Computed values

With HSE06, we obtain for C on O's site next to Hf on Zr's site in monoclinic ZrO2 in P21/c (charge +1, spin 1/2, on the O site with 3 Zr at a mean 2.09 Å, about C1 symmetry, nucleus: Zr with 7 O at 2.04 to 2.29 Å, 3.15 Å from the atom with the most spin) a ⁹¹Zr quadrupole coupling constant CQ of -27.5 MHz, a nuclear quadrupole coupling asymmetry η of 0.88, a spin-up minus spin-down electron count in the atom's Voronoi cell of 0.012 electrons, a Ns↑ − Ns↓ in the atom's PAW sphere of 0.003 electrons, a p-projected spin magnetization within the atom's PAW sphere of 0.001 electrons and a d-orbital spin population in the atom's PAW sphere of 0.008 electrons.